Simulation summary

| formula | space group | functional | shear elastic modulus [GPa] | Young's modulus [GPa] |
|---|---|---|---|---|
| C$_{2}$Nb$_{2}$V | R3m | r2SCAN | 132 | 335 |
| F$_{2}$KNb$_{4}$O$_{4}$ | P4/mmm | r2SCAN | 83 | 210 |
| Cu2CoSiO5 | C2/m | r²SCAN+U | 47 | 125 |
| BNTa$_{2}$ | Cmcm | r2SCAN | 197 | 491 |